Computed values

Within r2SCAN+rVV10, a (0001)-oriented surface of hcp Cd is found to have a work function of 3.96 eV. Experiment gives Cd (P63/mmc) a work function of 4.04 eV (approximate, photoelectric threshold). A (111)-oriented surface of MgSiB$_{2}$ (space group P4$_{2}$/mmc, No. 131) was studied in DFT (r2SCAN), where its work function equals 3.94 eV. A (0001)-oriented surface of Rh$_{5}$Pt$_{2}$ (space group R$\bar{3}$m, No. 166) was studied in DFT (r2SCAN), where its work function equals 5.56 eV. The (100) surface of CuMnSe2 (space group I-42d) was studied in DFT (r2SCAN), where its work function equals 5.83 eV. Within DFT (r2SCAN), a (0001)-oriented surface of NaTi$_{12}$B$_{6}$N$_{6}$S$_{6}$ (space group P$\bar{6}$2m, No. 189) is found to have a work function of 2.01 eV. Within DFT (r2SCAN), a (111)-oriented surface of FeNiAl$_{2}$ (space group P4/mmm, No. 123) is found to have a work function of 4.67 eV. Within DFT (r2SCAN), a (001)-oriented surface of La$_{9}$Pt$_{26}$B$_{10}$ (space group I4/mmm, No. 139) is found to have a work function of 1.47 eV. Within r2SCAN+rVV10, a (110)-oriented surface of LaOs$_{2}$B$_{2}$ (space group Fddd, No. 70) is found to have a work function of 4.37 eV. Within DFT (r2SCAN), the (102) surface of CuAl3 (space group P4/mmm) is found to have a work function of 4.22 eV. The (111) surface of PdInSn (space group Cmce) was studied in DFT (r2SCAN), where its work function equals 4.30 eV. Within r2SCAN+rVV10, a (211)-oriented surface of ZrTaOs$_{2}$ (space group Fm$\bar{3}$m, No. 225) is found to have a work function of 4.01 eV. Within DFT (r2SCAN), a (10$\bar{1}$0)-oriented surface of Ba$_{2}$Si (space group P$\bar{6}$2m, No. 189) is found to have a work function of 1.87 eV.